Simulation summary

## Pt9AlSn2 in P4/mmm, neutral aluminum antisite on the tin site, periodic cell with 24 atoms
LDA results
density of states within about 0.4 eV of the Fermi energy: 0.480 states/eV per atom

## NbW2S3Se3 in P3m1
LDA results
density of states within about 0.4 eV of the Fermi energy: 0.263 states/eV per atom

## Zn2Cu2Sn3SiP8 in C2
PBEsol results
density of states within about 0.4 eV of the Fermi energy: 0.353 states/eV per atom
ΔH_mix relative to Zn4Sn3SiP8 (C2) and Cu4Sn3SiP8 (C2): 12.37 meV atom⁻¹

## Ba2HfMoO6 in Fm-3m
revTPSS results
density of states within about 0.4 eV of the Fermi energy: 0.302 states/eV per atom
degree of spin polarisation around E_F: 78.64 %
largest atomic spin magnetic moment: 1.534 Bohr magnetons

## W2B in I4/mcm, Nb substituting for W, 1 in 16
optB88-vdW results
density of states within about 0.4 eV of the Fermi energy: 0.539 states/eV per atom

## Sr2FeRuO6 in Fm-3m
r2SCAN-L results
density of states within about 0.4 eV of the Fermi energy: 0.330 states/eV per atom
degree of spin polarisation around E_F: 39.03 %
largest atomic spin magnetic moment: 3.556 Bohr magnetons
ΔH_mix relative to SrFeO3 (Pm-3m) and SrRuO3 (Pm-3m): -15.20 meV atom⁻¹

## L12 Pt3In in Pm-3m, Pb substituting for In, 25% Pb
vdW-DF2 results
density of states within about 0.4 eV of the Fermi energy: 0.751 states/eV per atom

## Ba2Ag4Ga3Al in C222, cadmium-for-silver substitution (site 1 of 3), 1 out of 12
rev-vdW-DF2 results
density of states within about 0.4 eV of the Fermi energy: 0.572 states/eV per atom

## Hf2ZrIr9 in P4/mmm, palladium-for-iridium substitution (site 3 of 4), x_Pd = 11.1%
r2SCAN results
density of states within about 0.4 eV of the Fermi energy: 0.652 states/eV per atom

## Mn2CoPd2Ni3 in Pmm2, neutral vacancy on the nickel sublattice (next to 4 Mn, 2 Ni and 6 Pd), periodic cell with 32 atoms
r2SCAN+rVV10 results
density of states within about 0.4 eV of the Fermi energy: 0.611 states/eV per atom
degree of spin polarisation around E_F: -47.40 %
total spin magnetic moment of the cell: 48.95 Bohr magnetons
largest atomic spin magnetic moment: 4.029 Bohr magnetons

## Ti4Nb4Si5Ge3 in Pm
r2SCAN results
density of states within about 0.4 eV of the Fermi energy: 0.495 states/eV per atom

## Fe3Co5 in I4/mmm
optB86b-vdW+SOC results
density of states within about 0.4 eV of the Fermi energy: 1.369 states/eV per atom
largest atomic spin magnetic moment: 2.445 Bohr magnetons
magnitude of the largest atomic orbital magnetic moment: 0.077 Bohr magnetons

## theta-TaN in P-6m2, F substituting for N, 1 in 18
HSE06 results
density of states within about 0.4 eV of the Fermi energy: 0.097 states/eV per atom

## SrPuO4 in R-3m, tantalum-for-plutonium substitution, 1 out of 4
r2SCAN results
remark: doubtful: the cell isn't fully relaxed
density of states within about 0.4 eV of the Fermi energy: 0.032 states/eV per atom
degree of spin polarisation around E_F: 93.04 %
total spin magnetic moment of the cell: 5 Bohr magnetons
largest atomic spin magnetic moment: 2.572 Bohr magnetons

## Sr5Tl3 in Fmmm
r2SCAN results
density of states within about 0.4 eV of the Fermi energy: 1.019 states/eV per atom

## AuSnSb in F-43m, neutral Sn-on-Au antisite, 24-atom cell
HSE06 results
density of states within about 0.4 eV of the Fermi energy: 0.301 states/eV per atom